Li4CuFeCl8 [C2/m], Se substituting for Cl (next to 1 Fe and 4 Li), 12.5% Se by PBEsol (remark: doubtful) → density of states within about 0.4 eV of the Fermi level 0.325 states/eV per atom, spin polarisation near the Fermi level -41.85 %, net spin moment of the cell 3.429 μB
YScCo₄B₄ [#123] by RPBE → density of states within about 0.4 eV of the Fermi level 0.455 states/eV per atom
Hf₅C₂N₃ [#12], Se-on-N substitution (Se_N) (site 2 of 2), 1 in every 9 substituted by rSCAN → density of states within about 0.4 eV of the Fermi level 0.230 states/eV per atom
MnP-type PtSi(010) slab, 7.2-Å-thick slab by r2SCAN → density of states within about 0.4 eV of the Fermi level 0.363 states/eV per atom
Hf₃ZrC₂N₂ [#25], neutral N vacancy (V_N) (next to 6 Hf), 32-atom host supercell by r2SCAN → density of states within about 0.4 eV of the Fermi level 0.218 states/eV per atom
Ge₃Si₃C₂ [#156] by LAK → density of states within about 0.4 eV of the Fermi level 0.077 states/eV per atom
WVS2Te2 [P-6m2], Se substituting for Te, 1 in 8 by r²SCAN+rVV10 → density of states within about 0.4 eV of the Fermi level 0.291 states/eV per atom, spin polarisation near the Fermi level -46.26 %, net spin moment of the cell 3.988 μB, largest spin moment on one atom 0.936 μB
Hf₂ZrTiSi₄ [#6], neutral Hf vacancy (V_Hf) (site 1 of 2), 32-atom host supercell by LDA → density of states within about 0.4 eV of the Fermi level 0.408 states/eV per atom
CoCuSi4 [R-3m] by PBE → density of states within about 0.4 eV of the Fermi level 0.295 states/eV per atom
TlBPAs [#160] by PBE+D3(BJ) → density of states within about 0.4 eV of the Fermi level 0.162 states/eV per atom
ZrTaB₄ [#191], neutral Ta vacancy (V_Ta), 24-atom host supercell by WC → density of states within about 0.4 eV of the Fermi level 0.130 states/eV per atom
HfTiN₂ [#59], neutral Hf vacancy (V_Hf), 32-atom host supercell by r2SCAN → density of states within about 0.4 eV of the Fermi level 0.357 states/eV per atom